KAl2GeAs (Pnma) / r²SCAN+rVV10 / largest principal value of the r2SCAN BTE lattice thermal conductivity tensor at 300 K: 8.71 W m⁻¹ K⁻¹
Ga2AuCuTe4 (I-4), temperature: 300 / r²SCAN / largest principal value of the r2SCAN BTE lattice thermal conductivity tensor at 300 K: 1.63 W m⁻¹ K⁻¹ / isotopically pure average lattice thermal conductivity at 300 K (r2SCAN, BTE): 1.56 W m⁻¹ K⁻¹ / τ_4ph⁻¹/τ_tot⁻¹ for heat-carrying modes (r2SCAN-BTE, T = 300 K): 25.5 % / cutoff MFP giving half of the total lattice thermal conductivity at 300 K by the BTE with the r2SCAN meta-GGA: 41.6 nm / lattice thermal conductivity κ_a at 300 K from r2SCAN BTE calculations: 1.63 W m⁻¹ K⁻¹ / κ_L along b at 300 K (r2SCAN, phonon BTE): 1.63 W m⁻¹ K⁻¹
ordered Hf0.5Zr0.5S3 (Pm), temperature: 300 / r²SCAN+rVV10 / largest principal value of the r2SCAN BTE lattice thermal conductivity tensor at 300 K: 20.52 W m⁻¹ K⁻¹ / isotopically pure average lattice thermal conductivity at 300 K (r2SCAN, BTE): 10.80 W m⁻¹ K⁻¹ / τ_4ph⁻¹/τ_tot⁻¹ for heat-carrying modes (r2SCAN-BTE, T = 300 K): 8.7 % / cutoff MFP giving half of the total lattice thermal conductivity at 300 K by the BTE with the r2SCAN meta-GGA: 67.9 nm / lattice thermal conductivity κ_a at 300 K from r2SCAN BTE calculations: 10.06 W m⁻¹ K⁻¹ / κ_L along b at 300 K (r2SCAN, phonon BTE): 20.52 W m⁻¹ K⁻¹
Sn3ZrO8 (P2/c) / r²SCAN / largest principal value of the r2SCAN BTE lattice thermal conductivity tensor at 300 K: 17.06 W m⁻¹ K⁻¹ / lattice heat conductivity over linear thermal expansivity (λ_lat/α) at 300 K with the r2SCAN functional: 4.35 MW/m
In3TlP4 (P-43m), temperature: 300 / r²SCAN+rVV10 / largest principal value of the r2SCAN BTE lattice thermal conductivity tensor at 300 K: 21.28 W m⁻¹ K⁻¹ / isotopically pure average lattice thermal conductivity at 300 K (r2SCAN, BTE): 21.45 W m⁻¹ K⁻¹ / τ_4ph⁻¹/τ_tot⁻¹ for heat-carrying modes (r2SCAN-BTE, T = 300 K): 28.4 % / cutoff MFP giving half of the total lattice thermal conductivity at 300 K by the BTE with the r2SCAN meta-GGA: 172.6 nm / lattice thermal conductivity κ_a at 300 K from r2SCAN BTE calculations: 21.28 W m⁻¹ K⁻¹ / κ_L along b at 300 K (r2SCAN, phonon BTE): 21.28 W m⁻¹ K⁻¹
As2Te2Se (P21/c), temperature: 300 / r²SCAN+rVV10 / largest principal value of the r2SCAN BTE lattice thermal conductivity tensor at 300 K: 1.15 W m⁻¹ K⁻¹ / isotopically pure average lattice thermal conductivity at 300 K (r2SCAN, BTE): 0.84 W m⁻¹ K⁻¹ / τ_4ph⁻¹/τ_tot⁻¹ for heat-carrying modes (r2SCAN-BTE, T = 300 K): 9.2 % / cutoff MFP giving half of the total lattice thermal conductivity at 300 K by the BTE with the r2SCAN meta-GGA: 20.7 nm / lattice thermal conductivity κ_a at 300 K from r2SCAN BTE calculations: 0.58 W m⁻¹ K⁻¹ / κ_L along b at 300 K (r2SCAN, phonon BTE): 0.83 W m⁻¹ K⁻¹
Ga2BeGeN4 (P-42m), temperature: 300 / r²SCAN / largest principal value of the r2SCAN BTE lattice thermal conductivity tensor at 300 K: 86.65 W m⁻¹ K⁻¹ / isotopically pure average lattice thermal conductivity at 300 K (r2SCAN, BTE): 96.61 W m⁻¹ K⁻¹ / τ_4ph⁻¹/τ_tot⁻¹ for heat-carrying modes (r2SCAN-BTE, T = 300 K): 2.2 % / cutoff MFP giving half of the total lattice thermal conductivity at 300 K by the BTE with the r2SCAN meta-GGA: 178.6 nm / lattice thermal conductivity κ_a at 300 K from r2SCAN BTE calculations: 79.55 W m⁻¹ K⁻¹ / κ_L along b at 300 K (r2SCAN, phonon BTE): 79.55 W m⁻¹ K⁻¹
Nb2AlNa3O6 (R-3m), temperature: 300 / r²SCAN / largest principal value of the r2SCAN BTE lattice thermal conductivity tensor at 300 K: 29.23 W m⁻¹ K⁻¹ / isotopically pure average lattice thermal conductivity at 300 K (r2SCAN, BTE): 20.97 W m⁻¹ K⁻¹ / τ_4ph⁻¹/τ_tot⁻¹ for heat-carrying modes (r2SCAN-BTE, T = 300 K): 6.8 % / cutoff MFP giving half of the total lattice thermal conductivity at 300 K by the BTE with the r2SCAN meta-GGA: 29.1 nm / lattice thermal conductivity κ_a at 300 K from r2SCAN BTE calculations: 29.23 W m⁻¹ K⁻¹ / κ_L along b at 300 K (r2SCAN, phonon BTE): 29.23 W m⁻¹ K⁻¹
InSbSi2Te6 (R3), temperature: 300 / r²SCAN+rVV10 / largest principal value of the r2SCAN BTE lattice thermal conductivity tensor at 300 K: 2.27 W m⁻¹ K⁻¹ / isotopically pure average lattice thermal conductivity at 300 K (r2SCAN, BTE): 1.75 W m⁻¹ K⁻¹ / τ_4ph⁻¹/τ_tot⁻¹ for heat-carrying modes (r2SCAN-BTE, T = 300 K): 5.5 % / cutoff MFP giving half of the total lattice thermal conductivity at 300 K by the BTE with the r2SCAN meta-GGA: 46.7 nm / lattice thermal conductivity κ_a at 300 K from r2SCAN BTE calculations: 2.27 W m⁻¹ K⁻¹ / κ_L along b at 300 K (r2SCAN, phonon BTE): 2.27 W m⁻¹ K⁻¹
AuBa2As (Fm-3m), temperature: 300 / r²SCAN+rVV10 / largest principal value of the r2SCAN BTE lattice thermal conductivity tensor at 300 K: 1.01 W m⁻¹ K⁻¹ / isotopically pure average lattice thermal conductivity at 300 K (r2SCAN, BTE): 1.01 W m⁻¹ K⁻¹ / τ_4ph⁻¹/τ_tot⁻¹ for heat-carrying modes (r2SCAN-BTE, T = 300 K): 14.0 % / cutoff MFP giving half of the total lattice thermal conductivity at 300 K by the BTE with the r2SCAN meta-GGA: 4.2 nm / lattice thermal conductivity κ_a at 300 K from r2SCAN BTE calculations: 1.01 W m⁻¹ K⁻¹ / κ_L along b at 300 K (r2SCAN, phonon BTE): 1.01 W m⁻¹ K⁻¹
TaLa3O7 (Pnma), temperature: 300 / r²SCAN / largest principal value of the r2SCAN BTE lattice thermal conductivity tensor at 300 K: 2.45 W m⁻¹ K⁻¹ / isotopically pure average lattice thermal conductivity at 300 K (r2SCAN, BTE): 1.86 W m⁻¹ K⁻¹ / τ_4ph⁻¹/τ_tot⁻¹ for heat-carrying modes (r2SCAN-BTE, T = 300 K): 19.3 % / cutoff MFP giving half of the total lattice thermal conductivity at 300 K by the BTE with the r2SCAN meta-GGA: 6.0 nm / lattice thermal conductivity κ_a at 300 K from r2SCAN BTE calculations: 2.45 W m⁻¹ K⁻¹ / κ_L along b at 300 K (r2SCAN, phonon BTE): 1.67 W m⁻¹ K⁻¹
ordered Cd0.15Zn0.85O (P-4) / r²SCAN / largest principal value of the r2SCAN BTE lattice thermal conductivity tensor at 300 K: 12.80 W m⁻¹ K⁻¹